First-principles data

orthorhombic beryllium mercury telluride (BeHg2Te3) (space group Cmc21, #36), (100) slab, 13.1 Å thick film
functional: DFT-PBEsol
ionisation energy: 5.0 eV

orthorhombic strontium cadmium arsenide (Sr2CdAs2) (space group Cmc21, #36), (100) slab, 8.8 Å thick film
functional: DFT (LDA)
ionisation energy: 3.6 eV

α-OsP4 (space group P21/c), (010) surface, 14.0 Å film
functional: DFT-PBEsol
ionisation energy: 5.4 eV

trigonal CsK2At3 (space group P-3m1, #164), (10-10) slab, 18.1 Å thick film
functional: r2SCAN+rVV10
ionisation energy: 4.5 eV

monoclinic ordered In2S1.5Se1.5 (space group C2, #5), (100) slab, 9.8 Å thick film
functional: HSEsol
ionisation energy: 6.4 eV

rhombohedral cesium terbium sulfide (CsTbS2) (space group R-3m, #166), (11-20) slab, 8.1 Å thick film
functional: DFT-PBEsol
ionisation energy: 3.3 eV

monoclinic MgAl2GeO6 (space group C2/c, #15), (100) slab, 7.9 Å thick film
functional: DFT-PBEsol
ionisation energy: 7.4 eV

B-Ta2O5 (space group C2/c, #15), (001) slab, 8.1 Å thick film
functional: DFT-r2SCAN
ionisation energy: 8.7 eV

tetragonal sodium beryllium phosphide (NaBeP) (space group P4/nmm, #129), (100) slab, 13.1 Å thick film
functional: r2SCAN+D4
ionisation energy: 3.8 eV

HgGaTeI, free-standing 2D crystal
functional: HISS
remark: doubtful
ionisation energy: 6.3 eV

BaAgSn (space group P213), (001) surface, 7.3 Å film
functional: DFT-HSE06
remark: doubtful: this k-mesh is coarse for a metal
ionisation energy: 2.5 eV

orthorhombic Cu2SiTe3 (space group Fdd2, #43), (010) slab, 12.5 Å thick film
functional: SCAN+rVV10
ionisation energy: 5.0 eV

orthorhombic silver indium sulfide (AgInS2) (space group Pmn21, #31), (100) slab, 6.2 Å thick film
functional: DFT-HSE06
ionisation energy: 6.4 eV

Ag2Zn2TeO6 (space group C2/m), (010) surface, 4.6 Å film
functional: mBEEF
ionisation energy: 5.5 eV

monoclinic Ba2N2F (space group C2/c, #15), (010) slab, 8.2 Å thick film
functional: DFT-HSE06
remark: doubtful: this k-mesh is coarse for a metal
ionisation energy: 1.6 eV

orthorhombic calcium magnesium germanide (CaMgGe) (space group Pnma, #62), (100) slab, 18.5 Å thick film
functional: MS-PBEl
ionisation energy: 2.0 eV

tetragonal Cs2SnCl2At2 (space group I4/mmm, #139), (100) slab, 13.9 Å thick film
functional: DFT-r2SCAN
ionisation energy: 4.8 eV

cubic strontium ruthenium hydride (Sr2RuH6) (space group Fm-3m, #225), (110) slab, 10.6 Å thick film
functional: r2SCAN+SOC
ionisation energy: 4.0 eV

titanium tin platinum selenide (TiSn2Pt2Se10), free-standing 2D crystal
functional: r2SCAN+D3(BJ)-ATM
ionisation energy: 5.9 eV

orthorhombic CsI2Br (space group Pnma, #62), (001) slab, 14.5 Å thick film
functional: DFT-HSE06
ionisation energy: 6.7 eV

monoclinic VSn2S2Se4 (space group Cm, #8), free-standing 2D crystal, 2-layer-thick film
functional: HSE06+D3(BJ)
remark: doubtful
ionisation energy: 6.1 eV

tetragonal yttrium silver selenide (YAgSe2) (space group P-421m, #113), (001) slab, 8.6 Å thick film
functional: TASK
ionisation energy: 5.7 eV

monoclinic Zr2N2O (space group C2/m, #12), (010) slab, 4.3 Å thick film
functional: HSE12s
ionisation energy: 5.4 eV

monoclinic Bi2In2Sb2Te9 (space group C2/m, #12), free-standing 2D crystal, 1-layer-thick film
functional: HSE12s
ionisation energy: 5.4 eV

orthorhombic cesium actinium fluoride (CsAc2F7) (space group Cmmm, #65), (100) slab, 7.8 Å thick film
functional: DFT-r2SCAN
ionisation energy: 7.8 eV

rhombohedral strontium chromium fluoride (SrCrF6) (space group R-3m, #166), (11-20) slab, 3.6 Å thick film
functional: DFT-PBEsol
ionisation energy: 6.7 eV

monoclinic HfSn2S4Se2 (space group C2/m, #12), free-standing 2D crystal, 1-layer-thick film
functional: rVV10
ionisation energy: 6.1 eV

orthorhombic InGaS2Se (space group Cmc21, #36), free-standing 2D crystal, 1-layer-thick film
functional: DFT (LDA)
ionisation energy: 6.7 eV

tetragonal cesium nickel bromide (Cs2NiBr5) (space group I4mm, #107), (100) slab, 15.0 Å thick film
functional: vdW-DF-C09
ionisation energy: 5.6 eV

Cd2ZnS2Te (space group P3m1), (11-20) surface, 10.4 Å film
functional: DFT-HSE06
ionisation energy: 5.7 eV

Pb4CdTe5, (100) film, about 8 Å thick ({322} on the underlying cubic axes)
functional: DFT-r2SCAN
ionisation energy: 4.7 eV

rhombohedral HfSn2S3Se3 (space group R3, #146), free-standing 2D crystal, 3-layer-thick film
functional: optPBE-vdW
remark: doubtful
ionisation energy: 5.9 eV